We ran the RPA on formation and cohesion (on r²SCAN's orbitals) on WC-type MoN (P-6m2) and found that its cohesive energy in the random-phase approximation is 5.85 eV per atom and its RPA energy of formation ΔEf is -0.30 eV per atom. In experiments on MoN (phase not stated), the formation enthalpy is -70 kJ/mol. We ran the RPA on formation and cohesion (on r²SCAN's orbitals) on rhombohedral NiTi2B3 (R-3m, no. 166) and found that its cohesive energy in the random-phase approximation is 5.78 eV per atom. We ran the RPA on formation and cohesion (on r²SCAN's orbitals) on ScRhP (Pnma) and found that its cohesive energy in the random-phase approximation is 5.62 eV per atom and its RPA energy of formation ΔEf is -1.31 eV per atom. When half-Heusler CoNbSb (F-43m, no. 216) is calculated with the RPA on formation and cohesion (on r²SCAN's orbitals), the cohesive energy in the random-phase approximation is 4.90 eV per atom.